{"compound": "subsurface interstitial N under the Si-terminated C49-TiSi2(021) surface", "system": "axes a < c < b, 1.2 N atoms/nm², most stable site up to 2.37 Å deep", "method": "r2SCAN+rVV10 on rescaled rev-vdW-DF2 geometries", "remark": "the same calculation in rev-vdW-DF2 missed its lab check on pure metals; the real surface would probably be partly covered by its own adatoms", "ΔE_abs for NH3(g) → N(abs) + 3/2 H2(g) (negative if exothermic) [eV]": 1.28, "energy referenced to nitrogen adsorbed on the surface [eV]": 1.66}
{"compound": "wurtzite AlN", "space_group": "P63mc", "system": "complex of an aluminum-site vacancy and a germanium-on-aluminum substitution (VAl–GeAl), charge +1, spin 3/2, about Cs symmetry, nucleus: Al with 4 N at 1.87 to 1.88 Å, 1.88 Å from the atom with the most spin, mean of 2 alike", "method": "r2SCAN on HSE06 geometries", "remark": "the sign means little, as η is near 1", "²⁷Al quadrupolar coupling constant [MHz]": -2.68}
{"compound": "α-cristobalite SiO2(101) with 4.9 single silanols per nm²", "system": "band of the bend of CH bonded to two C and Ir (mixed with the Si-O stretch of OH bonded to Si; the 3rd highest in wavenumber of 5 such; one mode per cell) at the reacting site after the step O-H* + Ir(MeCp)(chd) → O-Ir(chd)* + MeCpH (chd = 1,3-cyclohexadiene), 1.6 nm² cell", "method": "PBEsol", "remark": "such values missed their lab check in r2SCAN+rVV10; the product may have lower forms", "wave number (harmonic) [cm-1]": 943}
{"compound": "pristine (110) facet of Mo", "system": "ordered monolayer of the carboxylic acid C12H22O2 (R-COOH → RCOO* + ½ H2, R = undec-10-enyl), 4.09 molecules per nm², 2 per cell", "method": "BEEF-vdW on rev-vdW-DF2 geometries", "remark": "not checked against measurements", "work function of the bare surface [eV]": 4.80}
{"compound": "zircon-type ZrSiO4", "system": "complex of a phosphorus-on-silicon substitution and a nitrogen-on-oxygen substitution (PSi–NO), charge +1, spin 1/2, about Cs symmetry, nucleus: Zr with 7 O at 2.12 to 2.42 Å and 1 N at 2.33 Å, 2.33 Å from the atom with the most spin", "method": "HSE06", "remark": "the isotropic part lacks core polarization", "anisotropic component (A∥ − A_iso)/2 of the ⁹¹Zr hyperfine tensor [MHz]": 0.45}
{"compound": "γ-InSe in space group R3m with Si on 3.12% of its In sites, N(Si) = 5.3×10²⁰ cm⁻³", "system": "bulk layered crystal, periodic array of neutral dopants, site beside 3 Se and 1 In (in its layer's upper half, along z), at the undoped r2SCAN+rVV10 lattice, site symmetry 3m, no spin-orbit coupling", "method": "HSE06 on r2SCAN+rVV10 geometries", "remark": "not checked against measurements; another form is close in energy, and other methods may prefer it; the sampled k-points may miss some valleys", "Fermi level relative to the conduction band minimum of the undoped host at the same electron concentration with a jellium background [eV]": 0.820}
{"compound": "dissociation of adsorbed Al(C2H5)F2 into adsorbed AlF2 and C2H5 on the Al-terminated NiAl(100) surface", "method": "r2SCAN+rVV10//rev-vdW-DF2", "remark": "this method puts whole depositions too far uphill", "reaction energy with each species adsorbed separately [eV]": 0.18}
{"compound": "clean GaAs(110) surface", "system": "C atom (bonded to 3 H and Si; one of 6 alike) of intact adsorbed SiMe3(NHSiMe3), coverage 0.74 per nm²", "method": "r2SCAN ΔSCF on r2SCAN+rVV10 geometries", "remark": "not checked against measurements", "core-level C 1s binding-energy shift (relative to C bonded to 3 H and Si in gaseous SiMe3(NHSiMe3)) [eV]": 0.07, "initial-state part of the C 1s shift (relative to C bonded to 3 H and Si in gaseous SiMe3(NHSiMe3)) [eV]": 1.29, "final-state (screening) part of the C 1s shift (relative to C bonded to 3 H and Si in gaseous SiMe3(NHSiMe3)) [eV]": -1.22}
{"compound": "ordered Hf0.5Zr0.5O2", "space_group": "Pc", "system": "gold-on-hafnium substitution (AuHf), net spin 1 μB at charge 0 and 0 μB at charge -1", "method": "r2SCAN", "remark": "such values missed their lab check", "PL FWHM (0 K, electron capture, initial charge 0) [eV]": 0.50}
{"compound": "initially bare Au(111), after adsorbing 10.3 Cl per nm²", "system": "0.87 nm² cell", "method": "r2SCAN+rVV10", "remark": "a rebuilt layer, which a real surface needn't reach", "mean net atomic charge (Bader) before modification, surface Au that gains 1 added Cl neighbors [e]": -0.03, "average Bader charge on surface Au atoms with 1 added Cl, after surface modification [e]": 0.17, "mean Au–Au back-bond length before modification, for back bonds that stay intact, surface Au bonded to 1 of the added Cl [Å]": 2.907, "average length of the unbroken Au–Au back bonds after surface modification, for surface Au atoms with 1 added Cl attached [Å]": 2.881}
{"compound": "aqueous cleavage of the Si-C bond of Si(OH)3-CH2F (a cluster model of a low-k film, as made or after a plasma) by water", "system": "3 further explicit waters, in pure water, associative path", "method": "PBE0-D3(BJ)/SMD//B3LYP-D4", "remark": "this method missed its lab check; in ωB97M-V/SMD it lies below a neighboring minimum, so is no barrier from that side", "ΔG(separated reactants → TS1) for Si-O formation with 2 H transfers at 25 °C [kJ mol⁻¹]": 77.7}
{"compound": "(010)-oriented monoclinic HfO2 between (110)-oriented molybdenum electrodes with an additional 5.6 oxygen atoms per square nanometre", "system": "added O atom (bonded to 3 Hf at 2.07 to 2.11 Å; 3.8 Å into the monoclinic HfO2(010) from the electrode's outer plane) at interstitial O (3.8 Å into the monoclinic HfO2(010) from the electrode's outer plane) in a stack", "method": "r2SCAN ΔSCF", "remark": "atoms' shifts narrowly missed their lab check; one small model of the interface; includes a wider rearrangement of the stack; atoms move off their sites; the shift's zero is unsure by a few tenths of an eV", "O 1s binding energy minus its mean over atoms 3 to 5.5 Å from the metal in monoclinic HfO2(010) without the defect [eV]": -0.27}
{"compound": "β-Ga2O3", "space_group": "C2/m", "system": "Be on Ga's site next to Fe on Ga's site, in its lowest form at each charge", "method": "DD-r2SCAN", "remark": "the supercell may bias an open shell's anisotropy; not checked against measurements", "minimum eigenvalue of the elastic dipole tensor P(q = -1), electron chemical potential at the VBM (positive for a defect that expands the host) [eV]": -7.9, "elastic dipole tensor, middle principal component, q = -1, E_F at VBM, positive if the defect expands the lattice [eV]": -7.1, "elastic dipole tensor, max. principal value (q = -1, E_F at VBM, > 0 for expansion) [eV]": -4.7}
{"compound": "clean TiN(100) surface", "system": "Sn atom (bonded to 4 N) of intact adsorbed Sn(NMe2)4, coverage 0.86 per nm²", "method": "r2SCAN ΔSCF on r2SCAN+rVV10 geometries", "remark": "its lab check passed, but had no case like this; its calibration, in a metal, may not carry over; at best metastable, as a reacted form is lower", "Sn 3d5/2 core-level binding energy relative to E_F (calibrated against one experimental peak) [eV]": 486.93}
{"compound": "BN", "space_group": "F-43m", "system": "interstitial Zn, with the pure elements as reservoirs", "method": "r2SCAN with HSE06 band edges", "remark": "a lower state may be missing; the guest may have taken a host atom's site; not converged with the cell's size; not checked against measurements", "most stable charge state with the Fermi level at midgap [e]": 0.00}
{"compound": "rutile SnO2", "system": "silver-on-tin substitution (AgSn), charge 0, spin 1/2, about C2h symmetry, nucleus: Ag with 6 O at 2.02 to 2.17 Å, part of the defect and with the most spin", "method": "r2SCAN on HSE06 geometries", "atomic spin population (Voronoi partitioning) [electrons]": 0.344}
{"compound": "SiH2CH3/NiSi2(111) (Si-terminated, Si precoverage 15.6 nm⁻²)", "system": "1.15 nm² cell", "method": "rev-vdW-DF2", "remark": "the surface itself rearranges; the layer rearranges into a lower form than its reference", "shortest Si-Si bond length at the adsorbate/surface interface [Å]": 2.35, "r(C–H) within the adsorbate [Å]": 1.10, "r(C–Si) within the adsorbate [Å]": 1.88, "r(Si–H) within the adsorbate [Å]": 1.50}
{"compound": "beta-Si3N4", "system": "complex of an interstitial oxygen atom and a hafnium-on-silicon substitution (O_i–Hf_Si), charge -1, spin 1/2, about C1 symmetry, nucleus: Si with 4 N at 1.76 to 1.85 Å and 1 O at 1.79 Å, 1.79 Å from the atom with the most spin", "method": "PBEsol on HSE06 geometries", "remark": "this charge is never the stable one", "atomic spin population (Voronoi partitioning) [electrons]": -0.006}
{"compound": "orthorhombic C1 Mo2", "space_group": "Pbcn", "system": "interstitial sulfur diffusion, at rest S takes a site of C and pushes that atom out, in the slowest direction, along [010]", "method": "RPBE + harmonic transition-state theory on rescaled r2SCAN geometries and vibrations", "remark": "not checked against measurements; the lowest interstitial has a host atom off its site, which may take a high barrier to reach; in the undisturbed crystal it would dissolve less, bind to vacancies more strongly and perhaps move faster; one saddle of the network is mostly a move of host atoms, with an assumed prefactor; most of the impurity would be trapped at vacancies, so a measured diffusivity would be lower; reaching this path from the most stable site may cost more", "log₁₀[D(100 °C)/(m² s⁻¹)]": -40.2, "log₁₀[D(400 °C)/(m² s⁻¹)]": -25.4, "log₁₀[D(800 °C)/(m² s⁻¹)]": -18.6, "diffusion activation energy Q (from the slope of the Arrhenius plot at 400 °C) [eV]": 2.45, "log10 of the diffusion pre-exponential factor D_0 (m²/s) at 400 °C": -7.1}
{"compound": "cubic Al1 Nb3", "space_group": "Pm-3n", "system": "free-standing (100) slab, 0.46 nm thick,, 3 atomic layers, both faces Al/Nb-terminated", "method": "r2SCAN", "remark": "not checked against measurements; magnetic here, unlike the bulk, perhaps spuriously", "energy per atom relative to the bulk crystal at 0 K (excess atoms referenced to Al metal) [eV per atom]": 0.988, "E_excess/A_nominal at 0 K (surplus atoms vs. metallic Al) [J m⁻²]": 2.05}
{"compound": "a-Al2O3 on (-201)-oriented β-Ga2O3", "system": "Ga atom (bonded to 5 O at 1.84 to 2.07 Å; 2.3 Å from the defect's centre; 6.9 Å into the β-Ga2O3 from the other interface) at an O vacancy (charge +2; 6.0 Å into the β-Ga2O3 from the interface) in a stack", "method": "PBEsol ΔSCF on HSE06 geometries", "remark": "atoms' shifts narrowly missed their lab check; one small model of the interface; the glass has partly ordered", "Ga 2p core-level shift relative to the same atom in the defect-free structure [eV]": 0.82, "initial-state Ga 2p binding energy shift relative to the same atom in the defect-free structure [eV]": 0.93, "ΔE_B^final(Ga 2p), screening term only, vs. the same atom without the defect [eV]": -0.11}
{"compound": "amorphous gallium zinc oxide with an atomic Ga:Zn ratio of 5:1", "system": "H atom (neighbours Ga at 1.61 Å (which has 4 O); nearest O at 2.50 and 2.56 Å) at an O vacancy with one H 2.1 Å away (charge -1; as H on metal; the missing O was bonded to 3 Ga; the metals nearest to the vacant site are Ga at 1.5 Å, Ga at 1.6 Å, Ga at 2.1 Å, Ga at 3.2 Å and Zn at 3.3 Å)", "method": "HSE06 on r2SCAN geometries", "remark": "such values missed their lab check, which had only other elements; a learned potential made the glass; metals trap two of the electrons", "²H quadrupolar coupling constant (C_Q) [MHz]": 0.061, "EFG asymmetry parameter η": 0.25}
{"compound": "dissociation of adsorbed SiH3SiH2SiH2 into adsorbed SiH3SiH2 and SiH2 on the Si-terminated Mo5Si3(110) surface", "method": "r2SCAN+rVV10//rev-vdW-DF2", "remark": "not checked against measurements; a bond is so stretched that an adsorbate may be little more than its pieces", "reaction energy with each species adsorbed separately [eV]": -0.38}
{"compound": "H_i defect in amorphous In-Sn-Zn oxide, cation ratio In:Sn:Zn = 1:1:1", "system": "Fermi level at the conduction band minimum, against ½H2", "method": "HSE06 (relaxed in HSE06)", "remark": "a learned potential made the glass; not checked against measurements", "std. dev. over samples of E_f at the most stable site, charge +1 [eV]": 0.14, "sample-to-sample spread (1σ) in the formation energy at the most stable site for charge -1, taking only the hydride form for charge -1 [eV]": 0.26}